Calculated properties

## pair of neutral Re and Tl atoms in vacuum, head-on impact, CM-frame energies, lowest electronic state obtained
scalar-relativistic r²SCAN results
remark: not checked against measurements; lacks spin-orbit coupling, which matters here
closest-approach distance at 1 eV: 2.167 Å
closest-approach distance at 3 eV: 2.037 Å
closest-approach distance at 10 eV: 1.827 Å
closest-approach distance at 30 eV: 1.582 Å
closest-approach distance at 100 eV: 1.287 Å

## gas-phase conversion of Ta(CH3O)5 to Ta(CH3O)4(SiH3) via silylation by SiH4 with release of CH3OH
r²SCAN-D4//ωB97X-D3(BJ) results
remark: not checked against measurements
H(products) − H(reactants) at 298 K: 130.5 kJ mol⁻¹

## the aqueous oxidation of the Si-Ge bond of SiH2(GeH3)-GeH3 (a cluster model of SiGe) by HO2⁻, 6 further explicit waters, etchant at 1 mol/L, multistep oxidation
ωB97M-V/SMD//B3LYP-D4 results
remark: this method missed its lab check; ωB97M-V's barriers for Ge and SiGe are far above those from measured etch rates
free energy of activation ΔG_act (25 °C, max. rise from reactants or any prior minimum): 56.7 kJ mol⁻¹
lg(k/s⁻¹) per bond from Eyring theory at 25 °C and c(etchant) = 1 mol/L: 2.9
log_10 of the per-bond second-order Eyring rate constant (M⁻¹ s⁻¹) at 25 °C in the dilute limit: 2.9

## tantalum(III) nitride (TaN) (Fm-3m), isolated [111] nanowire with a diameter of 0.42 nm, made, 10 atoms per unit cell, composition Ta5N5
DFT-r2SCAN results
remark: this method missed its lab check on elements' work functions; counted from a Fermi level inside its gap
Φ: 3.70 eV

## a-HfO2 on monolayer WSe2, O atom (bonded to 3 Hf at 2.07 to 2.19 Å; 4.1 Å from the defect's centre; 3.0 Å into the amorphous HfO2 from the interface) at an O vacancy (charge +2; 1.5 Å into the amorphous HfO2 from the interface) in a stack
r²SCAN ΔSCF on HSE06+D3(BJ) geometries results
remark: atoms' shifts narrowly missed their lab check; one small model of the interface; includes a wider rearrangement of the stack
E_B − ⟨E_B⟩ for O 1s (average taken inside the amorphous HfO2 without the defect): 0.16 eV

## GaN(0001):Cl (3 Cl per 4 top Ga), ligand transfer Cl* + H(Me2amd) → Me2amd* + HCl (Me2amd = N,N'-dimethylacetamidinate), which hands Me2amd to a top Ga atom (originally bonded to 3 N and 2 Cl), 1.05 nm² supercell
RPBE//r²SCAN+rVV10 results
remark: r2SCAN+rVV10 missed its lab check on barriers; a higher saddle may lie on the way; a lower path may exist; includes a rearrangement after desorption; the polar slab has an unscreened field; the saddle may be that of another motion
highest overall barrier between any state and a later state, with the desorption step counted: 3.69 eV

## decomposition of adsorbed CH3Br to adsorbed CH3 and adsorbed Br on silicon-terminated HfSi(210) (indexed with b < c < a)
rev-vdW-DF2 results
remark: not checked against measurements
surface reaction energy ΔE, each adsorbate in its own cell: -1.23 eV

## gas-phase protolysis Pt(MeCp)(CH3)2(OH) + H2O → Pt(MeCp)(CH3)(OH)2 + CH4
PW6B95-D3(BJ)//ωB97X-D3(BJ) results
remark: the same calculation in ωB97M-V missed its lab check on transition metals' reaction enthalpies
H(products) − H(reactants) at 298 K: 22.6 kJ mol⁻¹

## amorphous In-Ga-Zn oxide (In:Ga:Zn = 1:4:1), Ga atom (bonded to 4 O at 1.84 to 1.90 Å), defect-free, quenched sample 6
DFT-r2SCAN results
remark: such values missed their lab check; a learned potential made the glass
nuclear quadrupole coupling constant C_Q of ⁷¹Ga: -18.9 MHz
electric field gradient asymmetry parameter: 0.27

## iridium (Ir) (Fm-3m), foreign In atom on the (111) crystal face, surface: vicinal (332) (unreconstructed), step: B (close-packed, triangular microfacet), terrace width: 12.5 Å, line density: 1 In/8.1 Å of step, site: substitutional In_Ir (top layer, mid-terrace)
DFT-PBEsol results
remark: converged only to about 0.04 eV
work function change relative to the clean surface: -0.21 eV

## amorphous In-Ga mixed oxide with a molar In-to-Ga ratio of 1:2, O atom (of a hydroxyl; neighbours Ga at 1.90 Å (which has 4 O), Ga at 1.95 Å (5 O); H at 1.002 Å; 1.0 Å from the defect) at interstitial H (charge +1; as a hydroxyl; nearest metals Ga at 2.2 Å, Ga at 2.4 Å, Ga at 2.5 Å, In at 2.9 Å and Ga at 3.3 Å)
r²SCAN with half a core hole results
remark: such values missed their lab check; a learned potential made the glass
E_onset(with defect) − E_onset(without defect) for the same atom's O K-edge absorption: 1.48 eV
O K-edge XANES centroid shift (same atom, with defect minus without): 1.01 eV

## SiCN etching by aqueous HF2⁻ plus NH4⁺ (cluster Si(CH3)(NH2)2-NHSiH3, Si-N bond broken), extra explicit H2O: 3, etchant: 1 mol/L, preassociated, mechanism: associative
B3LYP-D4/C-PCM results
remark: this method missed its lab check; probably overstates the barrier, as another protonated group would leave first; another path, with a much lower barrier, may be taken instead; ωB97M-V's Si-N barriers are far below those from measured etch rates
ΔG(lower → upper point) at T = 25 °C using the barrier-determining pair from ωB97M-V: 33.0 kJ mol⁻¹